Q: What does HSE06 on r²SCAN geometries give for an In atom (neighbours O at 2.07, 2.11, 2.27 and 2.38 Å; H at 1.78 Å; nearest metal Ga at 3.28 Å; 1.65 Å from the defect) at an O vacancy holding one H (charge -1; as H on metal; the missing O was bonded to 2 In and 1 Ga; nearest metals In at 1.6 Å, Ga at 2.4 Å, In at 2.4 Å, Ga at 2.8 Å and Zn at 3.1 Å) in amorphous In-Ga-Zn oxide (In:Ga:Zn = 2:3:1) (remark: such values missed their lab check, which had only other elements; a learned potential made the glass; metals trap two of the electrons, and in HSE06 such forms are almost never as stable as charge +1)?
A: The quadrupole coupling C_Q of ¹¹⁵In is -471 MHz and the field-gradient asymmetry η is 0.25.

Q: What does r²SCAN give for an In atom (with a share of the trapped electrons; neighbours O at 2.09, 2.23, 2.23 and 2.42 Å; nearest metal Zn at 2.74 Å; 4.04 Å from the defect) at interstitial H (charge -1; as a hydroxyl; nearest metals Zn at 2.2 Å, In at 2.4 Å, Zn at 2.4 Å, Zn at 2.7 Å and Zn at 3.0 Å) in a-In–Ga–Zn–O with cation ratio In:Ga:Zn = 1:1:2 (remark: such values missed their lab check, which had only other elements; a learned potential made the glass; it may ionize in a larger cell; metals trap two of the electrons, and in HSE06 such forms are almost never as stable as charge +1)?
A: The quadrupole coupling C_Q of ¹¹⁵In is -172 MHz and the field-gradient asymmetry η is 0.46.

Task: estimate the HSE06 on r²SCAN geometries result for an In atom (bonded to 6 O; 3.40 Å from the defect) at an O vacancy holding one H (charge +1; as H on metal; the missing O was bonded to 2 In and 1 Ga; nearest metals In at 1.9 Å, Ga at 2.0 Å, In at 2.5 Å, In at 3.4 Å and In at 3.4 Å) in In-Ga-O in the amorphous phase (In:Ga at. ratio 2:1) (remark: such values missed their lab check, which had only other elements; a learned potential made the glass).
Answer: quadrupole coupling C_Q of ¹¹⁵In 130 MHz

Task: estimate the HSE06 on r²SCAN geometries result for an In atom (bonded to 5 O; 3.75 Å from the defect) at an O vacancy holding one H (charge +1; as H on metal; the missing O was bonded to 4 In; nearest metals In at 2.0 Å, In at 2.1 Å, In at 2.2 Å, In at 2.9 Å and In at 3.5 Å) in amorphous form of In2O3 (remark: such values missed their lab check, which had only other elements; a learned potential made the glass).
Answer: quadrupole coupling C_Q of ¹¹⁵In 115 MHz

Task: estimate the HSE06 on r²SCAN geometries result for an In atom (bonded to 6 O; 2.51 Å from the defect) at interstitial H (charge -1; as a hydroxyl; nearest metals In at 2.5 Å, In at 2.5 Å, In at 2.6 Å, In at 2.8 Å and In at 3.2 Å) in In-Ga-O in the amorphous phase (In:Ga at. ratio 3:1) (remark: such values missed their lab check, which had only other elements; a learned potential made the glass; metals trap two of the electrons, and in HSE06 such forms are almost never as stable as charge +1; includes a lasting rearrangement of the glass).
Answer: quadrupole coupling C_Q of ¹¹⁵In 167 MHz

Q: What does LAK on r²SCAN geometries give for an In atom (bonded to 5 O; 3.44 Å from the defect) at interstitial H (charge -1; as a hydroxyl; nearest metals Ga at 2.4 Å, In at 2.7 Å, In at 2.8 Å, Ga at 3.0 Å and Ga at 3.1 Å) in In-Ga-O in the amorphous phase (In:Ga at. ratio 1:1) (remark: such values missed their lab check, which had only other elements; a learned potential made the glass; it may ionize in a larger cell; metals trap two of the electrons, and in HSE06 such forms are almost never as stable as charge +1)?
A: The quadrupole coupling C_Q of ¹¹⁵In is 169 MHz.

Task: estimate the LAK on r²SCAN geometries result for an In atom (bonded to 6 O; 3.89 Å from the defect) at an O vacancy holding one H (charge -1; as H on metal; the missing O was bonded to 2 Ga and 2 Zn; nearest metals Ga at 1.8 Å, Zn at 2.2 Å, Ga at 2.4 Å, Zn at 3.3 Å and Ga at 3.6 Å) in a-In–Ga–Zn–O with cation ratio In:Ga:Zn = 1:3:2 (remark: such values missed their lab check, which had only other elements; a learned potential made the glass; metals trap two of the electrons, and in HSE06 such forms are almost never as stable as charge +1).
Answer: quadrupole coupling C_Q of ¹¹⁵In 222 MHz

Task: estimate the HSE06 on r²SCAN geometries result for an In atom (with a share of the trapped electrons; neighbours O at 2.13, 2.24, 2.25 and 2.31 Å; nearest metal Ga at 2.78 Å; 2.2 Å from the defect) at an O vacancy (charge 0; the missing O was bonded to 3 Ga; nearest metals Ga at 1.5 Å, In at 2.2 Å, Ga at 2.8 Å, Ga at 2.9 Å and Ga at 3.4 Å) in In-Ga-O in the amorphous phase (In:Ga at. ratio 1:2) (remark: such values missed their lab check, which had only other elements; a learned potential made the glass).
Answer: quadrupole coupling C_Q of ¹¹⁵In -213 MHz and field-gradient asymmetry η 0.66

Task: estimate the HSE06 on r²SCAN geometries result for an In atom (bonded to 4 O at 2.04 to 2.07 Å) in In-Zn-O in the amorphous phase (In:Zn at. ratio 2:1) (defect-free, quenched sample 3) (remark: such values missed their lab check, which had only other elements; a learned potential made the glass).
Answer: quadrupole coupling C_Q of ¹¹⁵In 323 MHz

Q: What does r²SCAN give for an In atom (bonded to 5 O; 3.00 Å from the defect) at an O vacancy holding one H (charge -1; as H on metal; the missing O was bonded to 1 In and 2 Ga; nearest metals Ga at 1.9 Å, Ga at 2.0 Å, In at 2.3 Å, In at 3.0 Å and Zn at 3.5 Å) in a-In–Ga–Zn–O with cation ratio In:Ga:Zn = 2:1:1 (remark: such values missed their lab check, which had only other elements; a learned potential made the glass; it may ionize in a larger cell; metals trap two of the electrons, and in HSE06 such forms are almost never as stable as charge +1)?
A: The quadrupole coupling C_Q of ¹¹⁵In is 159 MHz and the field-gradient asymmetry η is 0.61.

Q: What does r²SCAN give for an In atom (bonded to 6 O at 2.07 to 2.26 Å) in amorphous In-Ga-Zn oxide (In:Ga:Zn = 3:2:1) (defect-free, quenched sample 8) (remark: such values missed their lab check, which had only other elements; a learned potential made the glass)?
A: The quadrupole coupling C_Q of ¹¹⁵In is 147 MHz and the field-gradient asymmetry η is 0.71.

Q: What does r²SCAN give for an In atom (bonded to 5 O; 3.31 Å from the defect) at an O vacancy holding one H (charge +1; as H on metal; the missing O was bonded to 2 In, 1 Ga and 1 Zn; nearest metals Ga at 1.8 Å, Zn at 2.3 Å, In at 2.6 Å, In at 2.9 Å and In at 3.1 Å) in a-In–Ga–Zn–O with cation ratio In:Ga:Zn = 3:1:1 (remark: such values missed their lab check, which had only other elements; a learned potential made the glass; the sign means little, as η is near 1)?
A: The quadrupole coupling C_Q of ¹¹⁵In is 124 MHz and the field-gradient asymmetry η is 0.92.

Q: What does r²SCAN give for an In atom (bonded to 5 O; to 6 O without the defect; 2.43 Å from the defect) at an O vacancy holding two H (charge 0; as two H on metals; the missing O was bonded to 2 In and 1 Zn; nearest metals Zn at 1.9 Å, In at 2.2 Å, In at 2.4 Å, Zn at 3.2 Å and In at 3.4 Å) in amorphous In-Zn oxide (In:Zn = 5:1) (remark: such values missed their lab check, which had only other elements; a learned potential made the glass; the structure isn't a minimum in HSE06)?
A: The quadrupole coupling C_Q of ¹¹⁵In is -298 MHz and the field-gradient asymmetry η is 0.56.

Q: What does r²SCAN give for an In atom (bonded to 6 O; 3.60 Å from the defect) at an O vacancy (charge +2; the missing O was bonded to 2 In and 2 Zn; nearest metals In at 2.2 Å, Zn at 2.3 Å, Zn at 2.5 Å, In at 2.7 Å and Zn at 2.9 Å) in amorphous In-Zn oxide (In:Zn = 1:1) (remark: such values missed their lab check, which had only other elements; a learned potential made the glass; includes a lasting rearrangement of the glass)?
A: The quadrupole coupling C_Q of ¹¹⁵In is -187 MHz and the field-gradient asymmetry η is 0.78.

Q: What does r²SCAN give for an In atom (bonded to 5 O and 1 H; to 6 O without the defect; 2.21 Å from the defect) at an O vacancy holding one H (charge +1; as H on metal; the missing O was bonded to 1 In, 1 Ga and 2 Zn; nearest metals Zn at 1.9 Å, Zn at 1.9 Å, In at 2.2 Å, Ga at 2.5 Å and Ga at 3.6 Å) in amorphous In-Ga-Zn oxide (In:Ga:Zn = 1:4:1) (remark: such values missed their lab check, which had only other elements; a learned potential made the glass)?
A: The quadrupole coupling C_Q of ¹¹⁵In is 258 MHz and the field-gradient asymmetry η is 0.44.

Task: estimate the HSE06 on r²SCAN geometries result for an In atom (neighbours O at 2.02, 2.06, 2.11, 2.25 and 2.27 Å; nearest metal Zn at 3.14 Å; 2.31 Å from the defect) at an O vacancy (charge +2; the missing O was bonded to 2 In and 2 Zn; nearest metals Zn at 1.7 Å, In at 2.2 Å, In at 2.3 Å, Zn at 2.9 Å and Zn at 3.2 Å) in In-Zn-O in the amorphous phase (In:Zn at. ratio 1:2) (remark: such values missed their lab check, which had only other elements; a learned potential made the glass).
Answer: quadrupole coupling C_Q of ¹¹⁵In 194 MHz and field-gradient asymmetry η 0.32

Task: estimate the LAK on r²SCAN geometries result for an In atom (bonded to 5 O; to 6 O without the defect; 2.00 Å from the defect) at an O vacancy (charge +2; the missing O was bonded to 3 In and 1 Zn; nearest metals In at 2.0 Å, Zn at 2.2 Å, In at 2.2 Å, In at 2.9 Å and Zn at 3.1 Å) in a-In–Ga–Zn–O with cation ratio In:Ga:Zn = 10:1:1 (remark: such values missed their lab check, which had only other elements; a learned potential made the glass; includes a lasting rearrangement of the glass; the sign means little, as η is near 1).
Answer: quadrupole coupling C_Q of ¹¹⁵In 309 MHz

Task: estimate the HSE06 on r²SCAN geometries result for an In atom (neighbours O at 2.09, 2.12, 2.17 and 2.19 Å; H at 1.80 Å; nearest metal In at 3.29 Å; 1.8 Å from the defect) at an O vacancy holding one H (charge -1; as H on metal; the missing O was bonded to 3 In and 1 Zn; nearest metals In at 2.0 Å, Zn at 2.4 Å, In at 2.4 Å, In at 2.5 Å and Zn at 2.9 Å) in a-In–Ga–Zn–O with cation ratio In:Ga:Zn = 2:1:3 (remark: such values missed their lab check, which had only other elements; a learned potential made the glass; metals trap two of the electrons, and in HSE06 such forms are almost never as stable as charge +1; includes a lasting rearrangement of the glass).
Answer: quadrupole coupling C_Q of ¹¹⁵In -338 MHz and field-gradient asymmetry η 0.63

Task: estimate the HSE06 on r²SCAN geometries result for an In atom (bonded to 6 O; to 5 O without the defect; 3.48 Å from the defect) at an O vacancy (charge +2; the missing O was bonded to 3 Ga; nearest metals Ga at 1.8 Å, Ga at 2.3 Å, Ga at 2.4 Å, Ga at 2.5 Å and In at 3.5 Å) in In-Ga-O in the amorphous phase (In:Ga at. ratio 1:5) (remark: such values missed their lab check, which had only other elements; a learned potential made the glass).
Answer: quadrupole coupling C_Q of ¹¹⁵In 197 MHz